Calculated properties

compound  case  functional  remark  mean reaction energy (from zero up to this coverage) [eV]
initially unpassivated copper (111) surface with chlorine adsorbed to an areal density of 4.6 atoms/nm²  reaction HCl(g) → Cl(surface) + 1/2 H2(g), surface area of 0.66 nm² per cell  rev-vdW-DF2//r2SCAN+rVV10  r2SCAN+rVV10 missed its lab check  -1.09